- gas-phase silylation Ti(N(CH3)2)2Cl2 + Si2H6 → Ti(N(CH3)2)2(SiH3)Cl + SiH3Cl: ωB97X-D3(BJ) ΔS_rxn at 298 K and 1 bar 4.6 J/(mol K), ΔZPE of reaction 0.6 kJ/mol
- gas-phase formation of In(C2H5)3 and Zn(C2H5)(CH3) from In(C2H5)2(CH3) and Zn(C2H5)2 via ligand exchange: ωB97X-D3(BJ) ΔS_rxn at 298 K and 1 bar -2.9 J/(mol K), ΔZPE of reaction -0.6 kJ/mol
- the gas-phase protolysis Mo(N(CH3)2)4 + HCOOH → Mo(N(CH3)2)3(HCOO) + HN(CH3)2: ωB97X-D3(BJ) ΔS_rxn at 298 K and 1 bar 0.6 J/(mol K), ΔZPE of reaction 6.6 kJ/mol
- gas-phase reaction [InMeCl2]2 → 2 InMeCl2: PBE0-D3(BJ) entropy of reaction at 298 K and 1 bar 186 J/(mol K)